First-principles data

When SrBa$_2$TeO$_6$ in R$\bar{3}$, rhombohedral is calculated with GGA-PBEsol, the E$_{form}$ is -2.46 eV atom⁻¹.
When yttrium nickel antimonide (Y$_5$Ni$_2$Sb) in I4/mcm, tetragonal is calculated with GGA-PBE, the E$_{form}$ is -0.55 eV atom⁻¹.
When tantalum hafnium carbide (TaHfC$_2$) in P4/mmm, tetragonal is calculated with r²SCAN, the E$_{form}$ is -0.97 eV atom⁻¹.
When Sn$_3$Ge$_5$C$_2$ in Imm2, orthorhombic is calculated with GGA-PBE, the E$_{form}$ is 0.55 eV atom⁻¹.